Simulation summary

Within HSE06 hybrid DFT, FrKLuAgCl6 [No. 216] is found to have a calculated band gap of 5.03 eV.
Within DFT (PBEsol), Al4BAs3Sb2 [No. 8] is found to have a calculated band gap of 0.55 eV.
Within DFT (PBEsol), Y6ScInN8 [No. 10] (uniaxially strained by +1.6% along [100], zero transverse strain) is found to have a calculated band gap of 0.40 eV.
BiPOS2 [P4/nmm] (at 3 GPa) was studied in PBEsol+D3, where its calculated band gap equals 0.00 eV.
Rh8Ge [I4/mmm] (+1.5% biaxial strain in the (110) plane) was studied in HISS, where its calculated band gap equals 0.00 eV.
Sn2SiSe3S [No. 8] (ordered Cm structure with 39% unlike-atom pairs) was studied in HSE06 hybrid DFT (remark: doubtful: it relaxed to a cell whose proportions differ from the given one's by over 8%), where its calculated band gap equals 1.42 eV.
Within MS-PBEl, RaP2O6 [No. 162] (same cell size and shape as RaAs2O6) is found to have a calculated band gap of 3.66 eV.
LiAcFeH6 [No. 156] (-1% axial strain in the [0001] direction) was studied in HSE06 hybrid DFT, where its calculated band gap equals 2.82 eV.